When NiPtHf2Si4 (Pm, #6) ((001) plane strained biaxially by -0.75%) is calculated with AM05, the density of states within about 0.2 eV of the Fermi level is 0.273 states/eV per atom, the energy relative to the unstrained cell is 1.252 meV/atom and the mean in-plane stress, positive in tension is -1.853 GPa.